Simulation summary

Q: What does r²SCAN give for Na substituting for Pb (next to 4 Se and 2 Te) in Pb3SnSe3Te in Amm2 (1 in 12)?
A: The lattice constant a is 4.383 Å, the lattice constant b is 12.46 Å, the lattice constant c is 8.737 Å, the mean distance from the doped site to its 6 nearest neighbours is 3.131 Å and the change in volume per atom is -1.336 %.

When Cu4Ti3 (I4/mmm) is measured, a = 3.12 Å (Cu4Ti3 type).
Q: What does r²SCAN give for Cu4Ti3 in I4/mmm?
A: The lattice constant a is 3.114 Å and the lattice constant c is 19.78 Å.

Q: What does r²SCAN give for the point defect I_Te in Ga2CuTe4 in P-42m (1-in-16 replacement)?
A: The lattice constant a is 5.800 Å, the lattice constant c is 6.199 Å, the mean distance from the doped site to its 3 nearest neighbours is 2.771 Å and the change in volume per atom is 0.893 %.

Q: What does r²SCAN give for AuRbCsP in Amm2?
A: The lattice constant a is 6.572 Å, the lattice constant b is 10.66 Å and the lattice constant c is 7.626 Å.

Task: estimate the r2SCAN+rVV10 result for Bi substituting for Sn in alpha-SnSe in Pnma (1 in 16).
Answer: lattice constant a 11.62 Å, lattice constant b 4.100 Å, lattice constant c 4.535 Å, mean distance from the doped site to its 3 nearest neighbours 2.800 Å and change in volume per atom -0.544 %

Task: estimate the rVV10 result for SnVS4 in P2/c.
Answer: lattice constant a 5.709 Å, lattice constant b 7.319 Å, lattice constant c 6.090 Å, density 3.888 g/cm³, mean distance to the nearest neighbour 2.416 Å and β of the conventional cell 90.93 °

Task: estimate the r²SCAN result for WPd6Zn in P4/mmm.
Answer: lattice constant a 3.887 Å and lattice constant c 7.777 Å

Task: estimate the GGA-PBEsol result for GaAgMg6 in Fmmm (remark: doubtful: the k-mesh, or the interpolation on it, may be too coarse).
Answer: lattice constant a 6.474 Å, lattice constant b 6.434 Å and lattice constant c 15.64 Å

Task: estimate the r²SCAN result for the point defect Y_La in In5CoLa in P4/mmm (1-in-4 replacement).
Answer: lattice constant a 4.611 Å, lattice constant c 7.596 Å, mean distance from the doped site to its 12 nearest neighbours 3.256 Å and change in volume per atom -1.519 %

Task: estimate the r²SCAN result for VW2Si6 in C222.
Answer: lattice constant a 4.579 Å, lattice constant b 7.961 Å, lattice constant c 6.456 Å, density 8.285 g/cm³, mean distance to the nearest neighbour 2.499 Å and shortest distance between two atoms 2.485 Å

Task: estimate the r²SCAN result for the point defect B_C in MnCO3 in P2/c (1-in-6 replacement) (remark: not the ground state).
Answer: lattice constant a 3.778 Å, lattice constant b 4.782 Å, lattice constant c 6.017 Å, mean distance from the doped site to its 3 nearest neighbours 1.377 Å and change in volume per atom -1.901 %

Task: estimate the r²SCAN result for Ga2V in Fddd.
Answer: lattice constant a 5.139 Å, lattice constant b 8.950 Å, lattice constant c 17.69 Å, density 6.216 g/cm³, mean distance to the nearest neighbour 2.598 Å and mean distance from Ga to its 8 nearest neighbours 2.725 Å

Q: What does r²SCAN give for the point defect Ca_Ti (site 2 of 2) in γ-Ti3O5 (1-in-12 replacement)?
A: The lattice constant a is 10.25 Å, the lattice constant b is 5.076 Å, the lattice constant c is 7.154 Å, the mean distance from the doped site to its 6 nearest neighbours is 2.263 Å and the change in volume per atom is 2.446 %.

Task: estimate the r²SCAN result for Au substituting for Pt in Pt2Te3 in R-3c (1 in 12).
Answer: lattice constant a 6.937 Å, lattice constant c 18.20 Å, mean distance from the doped site to its 6 nearest neighbours 2.856 Å and change in volume per atom 0.846 %

Task: estimate the r²SCAN result for the point defect Mg_Na in AgNaF6 in R-3 (1-in-4 replacement).
Answer: lattice constant a 5.032 Å, lattice constant c 14.32 Å, mean distance from the doped site to its 6 nearest neighbours 2.017 Å and change in volume per atom -3.441 %

Task: estimate the r²SCAN result for Cr2W2CN3 in P-6m2.
Answer: lattice constant a 2.793 Å and lattice constant c 10.91 Å

Task: estimate the GGA-PBEsol result for a (110) surface slab of Ni4PtFeMn4 (film thickness ~9 Å, plane indexed on the ordered lattice).
Answer: lattice constant a 2.768 Å, lattice constant b 9.378 Å, mean distance to the nearest neighbour 2.441 Å and height between the outermost atoms 8.406 Å

Q: What does r²SCAN give for the point defect Cd_Ga (site 2 of 2) in GaLiRb2F6 in R-3m (1-in-4 replacement)?
A: The lattice constant a is 5.846 Å, the lattice constant c is 28.92 Å, the mean distance from the doped site to its 6 nearest neighbours is 2.115 Å and the change in volume per atom is 2.126 %.

Q: What does r²SCAN give for Ag substituting for Pt (next to 3 Co, 7 Ni and 2 Pt) in Co2Pt3Ni4 in C2/m (1 in 12)?
A: The lattice constant a is 11.04 Å, the lattice constant b is 3.595 Å, the lattice constant c is 5.909 Å, the mean distance from the doped site to its 12 nearest neighbours is 2.639 Å and the change in volume per atom is 0.321 %.

Q: What does r²SCAN give for the point defect In_Mg in AlRh2Mg in P4/mmm (1-in-8 replacement)?
A: The lattice constant a is 3.019 Å, the lattice constant c is 6.156 Å, the mean distance from the doped site to its 14 nearest neighbours is 2.857 Å and the change in volume per atom is 0.860 %.

Task: estimate the GGA-PBEsol result for AlBN2 in C222 ((110) biaxial strain ε = +3% (a {100} plane of the underlying cubic structure)).
Answer: lattice constant a 3.843 Å, lattice constant b 4.068 Å and lattice constant c 8.470 Å

Q: What does r²SCAN give for Al substituting for Pt (site 3 of 3) in La4Pt3Cu in Pmm2 (1 in 12)?
A: The lattice constant a is 3.995 Å, the lattice constant b is 4.553 Å, the lattice constant c is 11.27 Å, the mean distance from the doped site to its 9 nearest neighbours is 3.108 Å and the change in volume per atom is 1.116 %.

Task: estimate the GGA-PBEsol result for the point defect Cu_Au (site 2 of 2) in AgAu2Sr5 in Fmmm (1-in-8 replacement).
Answer: lattice constant a 11.68 Å, lattice constant b 11.63 Å, lattice constant c 15.44 Å, mean distance from the doped site to its 9 nearest neighbours 3.202 Å and change in volume per atom -0.284 %

Q: What does r²SCAN give for Sr2Rh4ZnSn3 in P-4m2?
A: The lattice constant a is 4.480 Å and the lattice constant c is 10.66 Å.